First-principles data

r²SCAN with a full core hole predicts that a random O atom in amorphous InGaZnO4 (cooled at 3 K/ps) (defect-free) (remark: such values missed their lab check; a learned potential made the glass) has an O K-edge NEXAFS centroid position (528 to 548 eV, broadened by 1 eV, energy axis calibrated on the experimental ZnO peak, mean of the 4 absorbing sites with a first coordination shell of 1 In, 1 Ga and 2 Zn) of 538.46 eV and a mean O K-edge absorption centroid energy of the 3 O atoms bonded to 1 In and 3 Zn (window 528–548 eV, broadening 1 eV, energy scale calibrated to the measured peak of ZnO) of 538.51 eV.
r²SCAN with half a core hole gives a hydroxyl's O at interstitial H (charge +1) in a-Ga-Zn-O (cation ratio Ga:Zn = 1:5) (remark: such values missed their lab check; a learned potential made the glass; some sites include a lasting rearrangement of the glass) an O K-edge XAS centroid (528–548 eV, 1 eV broadening, calibrated to the measured ZnO peak, averaged over 28 sites) of 540.19 eV, a normalized first moment of the O K-edge XAS over 528–548 eV (1 eV broadening, energy axis aligned to the experimental ZnO peak, lowest of 28 sites) of 539.85 eV, a spectral centre of mass of the O K-edge absorption (528 to 548 eV, 1 eV smearing, calibrated using the measured peak of ZnO, maximum among 28 sites) of 540.68 eV, a site-to-site variation (1σ) in the O K-edge XAS centroid energy across 28 sites of 0.22 eV, a mean O K-edge absorption centroid energy of the 5 O atoms bonded to 1 Ga and 2 Zn (window 528–548 eV, broadening 1 eV, energy scale calibrated to the measured peak of ZnO) of 540.08 eV and an E_centroid (O K-edge XAS, 528–548 eV, 1 eV broadening, calibrated to expt. ZnO peak, avg. of the 19 sites bonded to 3 Zn) of 540.22 eV.